Computed values

We ran DFT (r2SCAN) on an O atom (bonded to 1 In and 2 Ga; to 2 In and 2 Ga without the defect; 2.32 Å from the defect) at an O vacancy holding one H (charge -1; as H on metal; the missing O was bonded to 2 In and 1 Ga; nearest metals Ga at 1.8 Å, In at 2.2 Å, In at 2.2 Å, Ga at 3.4 Å and In at 3.5 Å) in amorphous 2:3:1 indium-gallium-zinc oxide (remark: not checked against measurements; a learned potential made the glass; it may ionize in a larger cell; metals trap two of the electrons, and in HSE06 such forms are almost never as stable as charge +1; includes a lasting rearrangement of the glass; without the cell's charged background, about 0.2 eV higher per unit of positive charge; with the core hole its sign may differ) and found that its initial-state contribution to the O 1s binding energy shift from the average over O atoms in the defect-free film is -0.54 eV and its initial-state O 1s core-level binding energy shift relative to the same atom in the defect-free structure is -0.29 eV. When the CH2CNCH2* → CH2CN* + CH2* reaction on silicon-terminated IrSi(011) (axes b < a < c) is calculated with RPBE//rev-vdW-DF2 (remark: not checked against measurements), the reaction energy with each species adsorbed separately is -0.41 eV. We ran DFT (r2SCAN) on an O atom (bonded to 1 In, 2 Ga and 1 Zn; 3.28 Å from the defect) at an O vacancy (charge 0; the missing O was bonded to 3 Ga; nearest metals Ga at 1.6 Å, Ga at 1.8 Å, Ga at 2.4 Å, Zn at 2.7 Å and Ga at 3.5 Å) in amorphous 1:2:1 indium-gallium-zinc oxide (remark: not checked against measurements; a learned potential made the glass; with the core hole its sign may differ) and found that its initial-state contribution to the O 1s binding energy shift from the average over O atoms in the defect-free film is 0.02 eV and its initial-state O 1s core-level binding energy shift relative to the same atom in the defect-free structure is -0.10 eV. We ran rev-vdW-DF2 with spin-orbit coupling on AbC AcB-stacked antiparallel bilayer ZrSe2 (site order bottom to top, uppercase = anion, symmetric double-gate doping, Tel = 300 K, fixed ions, ΔV = V_vac(top) − V_vac(bottom), each extrapolated to the midplane of the outermost atoms) (remark: the same calculation in r2SCAN+rVV10 missed its lab check) and found that its electrostatic potential step at p = 3×10¹³ cm⁻² is 54.6 mV, its electrostatic potential step at p = 1×10¹³ cm⁻² is 64.3 mV, its electrostatic potential step at p = 0.3×10¹³ cm⁻² is 77.1 mV, its potential step at zero carrier density is 84.8 mV, its ΔV at ne = 0.3×10¹³ cm⁻² is 68.6 mV and its ΔV at ne = 1×10¹³ cm⁻² is 43.1 mV. When the reaction Ru(Cp)* + H* → Ru* + CpH* on Ru(10-11) is calculated with optB88-vdW//rev-vdW-DF2 (remark: this method puts whole depositions too far uphill), the reaction energy with each species adsorbed separately is 0.58 eV. When an O atom (bonded to 1 Ga and 2 Zn; 3.05 Å from the defect) at interstitial H (charge -1; as a hydroxyl; nearest metals Zn at 2.5 Å, In at 2.7 Å, Zn at 2.7 Å, Ga at 3.0 Å and Zn at 3.2 Å) in low-density a-InGaZnO4 (ρ = 5.24 g/cm³) is calculated with DFT (r2SCAN) (remark: not checked against measurements; a learned potential made the glass; metals trap two of the electrons, and in HSE06 such forms are almost never as stable as charge +1; includes a lasting rearrangement of the glass; without the cell's charged background, about 0.2 eV higher per unit of positive charge; with the core hole its sign may differ), the initial-state contribution to the O 1s binding energy shift from the average over O atoms in the defect-free film is -0.34 eV and the initial-state O 1s core-level binding energy shift relative to the same atom in the defect-free structure is -0.38 eV. When an O atom (bonded to 4 Zn; 3.93 Å from the defect) at interstitial H (charge +1; as a hydroxyl; nearest metals Zn at 2.5 Å, Zn at 2.5 Å, Zn at 2.6 Å, Zn at 2.7 Å and Zn at 2.8 Å) in amorphous In-Zn oxide (In:Zn = 1:5) is calculated with HSE06 on r²SCAN geometries (remark: such values missed their lab check; a learned potential made the glass; includes a lasting rearrangement of the glass), the ¹⁷O QCC (C_Q) is 2.58 MHz. We ran hybrid DFT (HSE06) on O vacancy with added N near the amorphous HfO2/amorphous InGaZn4O7 interface (in the amorphous InGaZn4O7, 2.7 Å away from interface 1) (remark: one site in one model; not checked against measurements) and found that its detachment energy of nitrogen as a free atom, with the charge state staying at +1 is 3.49 eV and its detachment energy of nitrogen as a free atom, with the charge state staying at 0 is 4.16 eV. When gaseous [ZnH(SMe)]2 is calculated with PBE0-D3(BJ), the molecular dipole is 0.82 D, the E_HOMO is -7.06 eV, the calculated ΔE_HOMO-LUMO is 5.77 eV, the ZPVE is 239.9 kJ/mol, the standard-state entropy at 298 K is 451 J/(mol K) and the strongest IR band position (harmonic) is 1911 1/cm. When the gas-phase reaction GaF3(NHMe2) → GaF3 + HNMe2 is calculated with PBE0-D3(BJ) (remark: this method missed its lab check), the DH_298 (bond dissociation enthalpy) is 172.7 kJ/mol and the reaction entropy at 298 K and 1 bar is 156 J/(mol K). When As on Si's site next to interstitial H in α-quartz SiO2 [P3221] (net spin 1 μB at charge +1 and 0 μB at charge 0, in a metastable form at charge 0) is calculated with DD-r²SCAN + one-dimensional multiphonon theory with HSE06 coupling (remark: one charge is never the lowest (negative U); depends on where the coupling is taken; such values missed their lab check badly, and real capture can be far faster), the direct nonradiative multiphonon hole capture cross section at T = 300 K, initial charge state 0 is 3.7e-22 cm². When the reaction O-H* + MoO2Cl2 → O-MoOCl2(OH)* at a full inhibitor layer of bis(dimethylamino)dimethylsilane (bound by SiMe2(NMe2)2 + H* → SiC4H12N* + C2H7N; 3.1 per nm²), less one molecule per cell, on amorphous Ta2O5 with 4.7 OH/nm² (1.27 nm² supercell, gas pressure 10 Pa) is calculated with transition-state theory on rev-vdW-DF2//r²SCAN+rVV10 (remark: not checked against measurements; one patch of a glass that a learned potential made; other bonds change too; the slab has a lower form; with estimated vibrations), the log10 of the surface reaction rate constant relative to the adsorbed state, k in s⁻¹, T = 400 °C is 7.1. We ran rev-vdW-DF2//r²SCAN+rVV10 on the reaction 1/2 F2(g) → F(surface) on initially clean Ge(100)-p(2×2) with buckled dimers after adsorption of 6.3 F atoms per nm² (1.28 nm² supercell) (remark: r2SCAN+rVV10 missed its lab check on metals) and found that its mean reaction energy between zero coverage and this coverage is -3.44 eV and its mean ΔE_rxn from 4.7 nm⁻² up to this coverage is -3.34 eV. We ran DFT (PBEsol) on a 6-atom Ag cluster on bare cubic TaN(100), distorted (lowest heaped or upright form) (remark: a soft, vacancy-free slab, unlike the real crystal) and found that its minimum Ag–Ag distance within the cluster is 2.67 Å, its minimum distance to surface N atoms is 2.48 Å, its qB(cluster) is -0.77 e, its cluster net spin magnetic moment from Hirshfeld analysis is 0.0 μ_B and its cluster–substrate binding energy excluding the relaxation of the detached cluster (positive = bound) is 4.80 eV. We ran scalar-relativistic MP2 on an isolated pair of neutral B and Xe atoms (lowest electronic state found, relative to the separate atoms) (remark: not checked against measurements) and found that its pair interaction energy at an interatomic distance of 0.15 Å is 8902.7 eV, its pair interaction energy at an interatomic distance of 0.25 Å is 3250.7 eV, its pair interaction energy at an interatomic distance of 0.3 Å is 2146.9 eV, its pair interaction energy at an interatomic distance of 0.35 Å is 1496.8 eV, its pair interaction energy at an interatomic distance of 0.4 Å is 1089.4 eV and its pair interaction energy at an interatomic distance of 0.45 Å is 814.8 eV. When a C atom (in C5MoO5; bonded to O and Mo; one of 3 alike) of the adsorbed product of the step Mo(CO)6 → Mo(CO)5* + CO* on bare Cu(111) (coverage 1.14 per nm²) is calculated with RPBE ΔSCF on r²SCAN+rVV10 geometries (remark: not checked against measurements; the product may have lower forms), the C 1s core-level shift (work function of the adsorbate-free surface added) with respect to C bound to O and Mo in gaseous molybdenum hexacarbonyl is -2.58 eV. We ran r²SCAN+rVV10 on Mg-doped zinc-blende ZnO (66.7% of cations replaced) (0 GPa, Mg32Zn16O48 quasirandom supercell, single configuration) (remark: not checked against measurements) and found that its a is 4.546 Å. We ran r²SCAN+rVV10//rev-vdW-DF2 on the surface reaction SiH2N(CH3)2(ads) → SiHN(CH3)2(ads) + H(ads) on C49-TiSi2(021) with Si termination (lattice parameters a < c < b) (remark: not checked against measurements) and found that its reaction energy with each species adsorbed separately is -0.43 eV. We ran ωB97M-V//ωB97X-D3(BJ) on InBrI⁻(g) → InI(g) + Br⁻(g) (remark: not checked against measurements) and found that its dissociation energy at 0 K is 1.56 eV. When the gas-phase dissociation Sn(allyl)Me3⁻ → SnMe3⁻ + allyl is calculated with ωB97M-V//ωB97X-D3(BJ) (remark: not checked against measurements; the ion is at best metastable), the dissociation energy at 0 K is 0.27 eV. When the reaction Mo(PF3)6(g) + 18 CH3CH2OH(g) → Mo(s) + 18 CH3CHO(g) + 6 PH3(g) + 18 HF(g) is calculated with ωB97M-V with measured sublimation enthalpies (remark: this method missed its lab check), the ΔH_298K for the reaction is 24.86 eV. When an O atom (of a hydroxyl; neighbours Zn at 2.03 Å (which has 6 O), In at 2.16 Å (5 O); H at 0.968 Å; 0.97 Å from the defect) at interstitial H (charge -1; as a hydroxyl; nearest metals Zn at 2.5 Å, In at 2.6 Å, In at 2.6 Å, Ga at 2.7 Å and Zn at 2.9 Å) in amorphous 5:1:6 indium-gallium-zinc oxide is calculated with LAK ΔSCF on r²SCAN geometries (remark: a learned potential made the glass; it may ionize in a larger cell; metals trap two of the electrons, and in HSE06 such forms are almost never as stable as charge +1; without the cell's charged background, about 0.2 eV higher per unit of positive charge), the ΔBE(O 1s) relative to the O mean in the defect-free film is 0.63 eV. We ran CCSD(T)//ωB97X-D3(BJ) on the gas-phase dissociation GeMe2(vinyl) → GeMe2 + C2H3 (remark: not checked against measurements; a structure keeps a stray imaginary mode) and found that its BDE(0 K) is 2.48 eV. We ran r²SCAN+rVV10//rev-vdW-DF2 on Al(CH3)F2 adsorbed on Al-terminated RuAl(100) (remark: the same calculation in rev-vdW-DF2 missed its lab check) and found that its surface binding energy of the adsorbate, Eb (negative if bound) is -2.73 eV and its energy of formation from Al(s), CH4(g), HF(g) and H2(g) is -4.75 eV. When the decomposition step of surface-bound cyclic CCH(O)CH2CH2CCHCHCH to cyclic C(O)CCHCHCHCCH2CH2 plus adsorbed H on Rh(211) is calculated with optB88-vdW//rev-vdW-DF2 (remark: the same calculation in rev-vdW-DF2 missed its lab check), the Ea from the adsorbed reactant is 0.66 eV. When one B atom filling a single Nb vacancy 1.2 Å beneath the Si-terminated (10-12) facet of NbSi2 (B moves off-site on relaxation) is calculated with rev-vdW-DF2 (remark: this method missed its lab check on pure metals; metastable, as the impurity lies lower away from the site; reference state: metastable, as the impurity lies lower away from the site), the solute segregation energy (zero at the corresponding site 4.1 Å deep, negative where this site is more stable) is -1.53 eV. We ran B2GP-PLYP-D3(BJ)//ωB97X-D3(BJ) on the gas-phase dissociative ionization e⁻ + ReO3(OMe) → ReO3⁺ + OCH3 + 2 e⁻ (remark: not checked against measurements) and found that its thermochemical reaction threshold ΔE(0 K) is 14.60 eV. We ran CCSD(T)//ωB97X-D3(BJ) on the reaction Si2H5(g) + e⁻ → SiH2(g) + SiH3⁺(g) + 2e⁻ (remark: not checked against measurements) and found that its thermochemical reaction threshold ΔE(0 K) is 10.48 eV. We ran DFT (r2SCAN) on Be substituting for Al (Be(Al)) in α-Al2O3 [R-3c] (charge state +3, Be relaxed off-center) and found that its shortest Be–O distance among the neighbors of Be and of its initial site is 1.56 Å, its k_stretch(Be–O) for the O closest to Be among those adjacent to it or to its initial site is 10.7 eV/Å², its beryllium–oxygen separation (2nd closest O atom neighbouring Be or its initial position) is 1.58 Å, its k_stretch(Be–O) for the 2nd nearest O neighbouring Be or its starting site is 8.7 eV/Å², its distance r(Be–O) to the 3rd nearest of the O atoms adjacent to Be or to its site before relaxation is 1.65 Å and its k_stretch(Be–O) for the 3rd closest O to Be among those adjacent to it or to its initial site is 4.5 eV/Å². We ran scalar-relativistic ωB97M-V on an isolated pair of neutral Mg and I atoms (lowest electronic state found, relative to the separate atoms) (remark: not checked against measurements) and found that its pair interaction energy at an interatomic distance of 0.2 Å is 11144.5 eV, its pair interaction energy at an interatomic distance of 0.25 Å is 6878.2 eV, its pair interaction energy at an interatomic distance of 0.3 Å is 4583.0 eV, its pair interaction energy at an interatomic distance of 0.35 Å is 3194.4 eV, its pair interaction energy at an interatomic distance of 0.4 Å is 2262.5 eV and its pair interaction energy at an interatomic distance of 0.45 Å is 1637.3 eV. We ran r²SCAN+rVV10 on the reaction N-H* + Hf(OtBu)4 → N-Hf(OtBu)3* + tBuOH (Hf(OtBu)4 = tetrakis(tert-butoxo)hafnium) at a full inhibitor layer of acetic acid (bound by AcOH + NH2* → C2H3O2* + NH3; 4.3 per nm²) on amorphous Si3N4 with 4.3×10¹⁴ cm⁻² NH2 and 4.3×10¹⁴ cm⁻² NH (surface cell area 1.16 nm²) (remark: not checked against measurements; its edge-sharing tetrahedra may be unusually reactive; one patch of a glass that a learned potential made; the slab has a lower form) and found that its net reaction energy with reactants and products at infinite separation is 1.10 eV. When SiO adspecies on the Si termination of tetragonal MoSi2(112) is calculated with rev-vdW-DF2 (remark: this method missed its lab check; the surface itself rearranges), the surface binding energy of the adsorbate, Eb (negative if bound) is -2.44 eV and the formation energy taking H2O(g), SiH4(g) and H2(g) as reference states is -1.14 eV.